DFT results

According to r2SCAN+rVV10, a neutral Ge vacancy in PbGe2Br6 [R-3m] (36-atom cell) has a largest spin moment on one atom of 0.174 μB.
According to DFT (PBEsol), NaErCl4 [P2/c] has a largest spin moment on one atom of 2.837 μB.
In experiments on DyAlO3 (Pnma), the ordered moment is 9.2 μB (orthorhombic perovskite, for Dy). At the HISS level, DyAlO3 [Pnma] shows a largest spin moment on one atom of 4.925 μB.
At the MVS level, PrSF [P4/nmm] shows a largest spin moment on one atom of 1.872 μB.
According to hybrid DFT (HSE06), Ba2MnB2O6 [C2/m] (remark: not the ground state) has a largest spin moment on one atom of 4.461 μB.
At the DFT (r2SCAN) level, BaMo2F8 [Immm] (remark: not the ground state) shows a largest spin moment on one atom of 1.925 μB.
At the hybrid DFT (HSE06) level, a neutral Cl vacancy (site 2 of 2) in MoO2Cl2 [Cc] (30-atom cell) (remark: doubtful: the result may have an error that comes from the set-up or the analysis) shows a largest spin moment on one atom of 0.430 μB.
According to r2SCAN+rVV10, a 2D sheet of NiPSe3 (nickel phosphorus triselenide) [C2/m] (1L) (remark: not the ground state) has a largest spin moment on one atom of 1.367 μB.